We ran r²SCAN with the coupling to phonons on trigonal Be7Pd4Si in P-3m1 (spin-orbit: if heavy) and found that its electronic heat capacity coefficient calculated with r2SCAN, after any correction for spin-orbit interaction is 11.66 mJ/(mol K²).
When rhombohedral Ba3NiO4 in R-3 is calculated with r²SCAN+U, the crystallographic density Dx is 5.99 g cm⁻³ and the formation energy with respect to competing phases is 30 meV atom⁻¹.